First-principles data

* CH3CHCHC(CH3)O adsorbed on Al/Sc-terminated Al3Sc(111): r2SCAN+rVV10//rev-vdW-DF2 (remark: the same calculation in rev-vdW-DF2 missed its lab check on binding energies) harmonic-oscillator adsorption free energy at 10 Pa, 200 °C -0.94 eV, harmonic-oscillator adsorption free energy at 10 Pa, 300 °C -0.64 eV, harmonic-oscillator adsorption free energy at 10 Pa, 400 °C -0.35 eV
* AlF surface species on an Al₃Ta(110) slab with aluminum termination: rev-vdW-DF2 (remark: this method missed its lab check on binding energies) harmonic-oscillator adsorption free energy at 10 Pa, 200 °C -0.16 eV, harmonic-oscillator adsorption free energy at 10 Pa, 300 °C 0.06 eV, harmonic-oscillator adsorption free energy at 10 Pa, 400 °C 0.27 eV
* Rh(CH2CHCH2)3 adsorbed on Al/Rh-terminated RhAl(110): r2SCAN+rVV10//rev-vdW-DF2 (remark: the same calculation in rev-vdW-DF2 missed its lab check on binding energies) harmonic-oscillator adsorption free energy at 10 Pa, 200 °C 0.28 eV, harmonic-oscillator adsorption free energy at 10 Pa, 300 °C 0.55 eV, harmonic-oscillator adsorption free energy at 10 Pa, 400 °C 0.82 eV
* Al(N(CH3)2)2(Me-amd) adsorbed on Al/Ni-terminated NiAl(110), Me-amd: N,N'-dimethylacetamidinate: optB88-vdW//rev-vdW-DF2 (remark: the same calculation in rev-vdW-DF2 missed its lab check on binding energies) harmonic-oscillator adsorption free energy at 10 Pa, 200 °C -0.47 eV, harmonic-oscillator adsorption free energy at 10 Pa, 300 °C -0.07 eV, harmonic-oscillator adsorption free energy at 10 Pa, 400 °C 0.32 eV